Si vacancy on Si-terminated fluorite NiSi2(311), unreconstructed, termination with the lowest surface energy by RPBE (remark: not checked against measurements; which defect holds an off-stoichiometry is unsure; a lower form of the defect may exist; this ideal face wouldn't be stable in equilibrium) -> effective formation energy E_f,eff at T = 300 °C, referenced to the stoichiometric bulk -0.09 eV
Si vacancy on the Si-terminated C54-TiSi₂(111) surface, ideal cut, with a the shortest axis and c the longest by RPBE (remark: not checked against measurements; another, rearranged cut of this plane is lower) -> effective formation energy E_f,eff at T = 300 °C, referenced to the stoichiometric bulk 0.49 eV
Al adatom on Al/Mo-terminated A15 Mo3Al(211), unreconstructed, termination with the lowest surface energy by DFT (PBEsol) (remark: not checked against measurements; this ideal face wouldn't be stable in equilibrium) -> effective formation energy E_f,eff at T = 300 °C, referenced to the stoichiometric bulk -0.39 eV
V_Si on the Si-terminated (110) surface of CrB-type YSi, unreconstructed, termination with the lowest surface energy by RPBE (remark: not checked against measurements; uses lower magnetic states in which it wasn't relaxed; this ideal face wouldn't be stable in equilibrium) -> effective formation energy E_f,eff at T = 300 °C, referenced to the stoichiometric bulk 0.31 eV
the Al vacancy on Al-terminated D023 Al3Zr(101), ideal cut, lowest-energy termination by RPBE (remark: not checked against measurements) -> effective formation energy E_f,eff at T = 300 °C, referenced to the stoichiometric bulk 0.34 eV
Si vacancy on Si-terminated A15 Mo3Si(110), unreconstructed, termination with the lowest surface energy by DFT (PBEsol) (remark: not checked against measurements) -> effective formation energy E_f,eff at T = 300 °C, referenced to the stoichiometric bulk 1.70 eV
the Ta adatom on Al-terminated D022 Al3Ta(101), ideal cut, lowest-energy termination by RPBE (remark: not checked against measurements; its lowest form is Ta on Al's site plus Al adatom; this ideal face wouldn't be stable in equilibrium) -> effective formation energy E_f,eff at T = 300 °C, referenced to the stoichiometric bulk 0.15 eV
Al adatom on a D0_22-structured Al₃V(001) slab terminated by Al atoms, unreconstructed, termination with the lowest surface energy by DFT (PBEsol) (remark: not checked against measurements; this ideal face wouldn't be stable in equilibrium) -> effective formation energy E_f,eff at T = 300 °C, referenced to the stoichiometric bulk 0.10 eV